Calculated properties

The P_O defect in eta-carbide-type Ti4Cu2O (1 in 4) was studied in PBEsol+DMFT, where its largest long-lived d-shell local moment in the paramagnetic state equals 0.448 Bohr magnetons and its max. d-shell μ_inst equals 1.693 Bohr magnetons.
The Zn_Mg defect in Mg2MnRh3 (P4/mmm) (1 in 8) was studied in PBEsol+DMFT, where its largest long-lived d-shell local moment in the paramagnetic state equals 3.749 Bohr magnetons and its max. d-shell μ_inst equals 3.888 Bohr magnetons.
The V_Ni (q = 0) defect (site 2 of 5) in Co3Ni5 (Pmm2) (32-atom cell) was studied in PBEsol+DMFT, where its largest long-lived d-shell local moment in the paramagnetic state equals 1.012 Bohr magnetons and its max. d-shell μ_inst equals 1.675 Bohr magnetons.
Within PBEsol+DMFT, the Ni_Al defect in B8 aluminum arsenide (1 in 18) is found to have a largest long-lived d-shell local moment in the paramagnetic state of 0.165 Bohr magnetons and a max. d-shell μ_inst of 1.031 Bohr magnetons.